{"compound": "Ac1 Au1 Ga6", "space_group": "P4/mmm", "method": "DFT (r2SCAN)", "g(E_F) [per eV per atom]": 0.22}
{"compound": "Ba2 Ga3 Ge5", "space_group": "P-4m2", "method": "DFT (r2SCAN)", "reflectivity (450 nm) [%]": 61, "reflectivity (550 nm) [%]": 58, "reflectivity (633 nm) [%]": 58, "reflectivity (650 nm) [%]": 58}
{"compound": "Cr3 Pt12 V1", "space_group": "P4/mmm", "method": "DFT (r2SCAN)", "volume per atom [Å³ per atom]": 14.8}
{"compound": "Cl8 H2 Tl1 U1", "space_group": "P-1", "method": "r2SCAN+rVV10 shifted to the HSE06 gap", "long-wavelength index of refraction": 1.77, "high-frequency dielectric constant ε_∞": 3.12, "n(589 nm)": 1.81, "birefringence in the long-wavelength limit": 0.091, "optical birefringence at 589 nm": 0.100, "ν_d": 27}
{"compound": "Pd3 Ti1 Zn1", "space_group": "C2/c", "method": "DFT (r2SCAN)", "reflectance trough wavelength [nm]": 530, "reflectance at the dip [%]": 51}
{"compound": "Al1 N1 O8 Si1 Y4", "space_group": "P2_1/c", "method": "DFT (r2SCAN)", "NN Si–O separation [Å]": 1.63, "NN Si–N separation [Å]": 1.67, "NN Al–O separation [Å]": 1.74, "NN Y–O separation [Å]": 2.22}
{"compound": "Y3AuIn3", "space_group": "C2/m", "method": "DFT (r2SCAN)", "average Y Bader charge [e]": 1.62, "average Au Bader charge [e]": -1.65, "average In Bader charge [e]": -1.07}
{"compound": "As1 Na1 S3 Zn1", "space_group": "P2_1/m", "method": "r2SCAN+rVV10", "density of states effective mass for electrons [m_e]": 0.87, "effective density of states for electrons at T = 300 K [cm⁻³]": 2e+19, "energy of the next conduction band above the lowest one [eV]": 0.79, "m_h [m_e]": 1.1, "hole DOS mass m_dh [m_e]": 2.9, "effective density of states in the valence band at 300 K [cm⁻³]": 1.3e+20}
{"compound": "Bi2 Cr1 O6", "space_group": "Aea2", "method": "DFT (r2SCAN)", "magnitude of the Cr quadrupole coupling constant [MHz]": 17.7, "highest Cr NQR frequency [MHz]": 8.85}
{"compound": "Ca4Au3In", "space_group": "Pmmm", "method": "DFT (r2SCAN)", "calculated E_gap with SO coupling [eV]": 0.00}
{"compound": "TiV2B4", "space_group": "Immm", "method": "DFT (r2SCAN)", "average interband dielectric loss factor ε″ over the 800–2500 nm band": 42}
{"compound": "Ba2 La1 Nb5 O15", "space_group": "P4/mbm", "method": "DFT (r2SCAN)", "average Bader volume per Ba atom [Å^3]": 23.6, "average Bader volume per La atom [Å^3]": 17.4, "average Bader volume per Nb atom [Å^3]": 9.3, "average Bader volume per O atom [Å^3]": 13.6}
{"compound": "Ga1 Sb1 Sr1", "space_group": "Pnma", "method": "r2SCAN+rVV10", "number of 4s electrons per gallium atom in filled states": 1.3, "normalized first moment of the occupied Ga 4s projected density of states about E_F [eV]": -6.55, "number of 4p electrons per gallium atom in filled states": 2.1, "number of 5s electrons per antimony atom in filled states": 1.6, "normalized first moment of the occupied Sb 5s projected density of states about E_F [eV]": -9.29, "number of 5p electrons per antimony atom in filled states": 4.3}
{"compound": "heazlewoodite (nickel subsulfide)", "method": "DFT (r2SCAN)", "ε_2^inter(0.5 eV)": 30, "ε_2^inter(0.75 eV)": 65, "ε_2^inter(1 eV)": 56, "ε_2^inter(1.25 eV)": 35, "ε_2^inter(1.5 eV)": 28, "ε_2^inter(2 eV)": 14}
{"compound": "Ag1 Ir1 Mg2", "space_group": "Fm-3m", "system": "Ir-193 Moessbauer spectrometry", "method": "DFT (r2SCAN)", "Ir isomer shift δ (vs. Ir metal) [mm/s]": 0.38, "quadrupolar splitting for Ir [mm/s]": 0.00}
{"compound": "Pt9 Sc1 Ta2", "space_group": "P4/mmm", "method": "DFT (r2SCAN)", "volume per atom [Å³ per atom]": 15.7}